A C atom (in C2F3O2; bonded to 3 F and C) of reacted CF3COOH (split into C2F3O2 (on Si) and H (on Si)) on clean Si(100)-p(2×2) with buckled dimers (surface concentration Γ = 0.85 nm⁻²) was studied in PBEsol ΔSCF on r2SCAN+rVV10 geometries (remark: not checked against measurements; other products may be lower; less sure, as electrons probably drifted into a level that the hole pulls down), where its ΔEB(C 1s) relative to C coordinated by 3 F and one C in CF₃COOH gas equals -2.58 eV.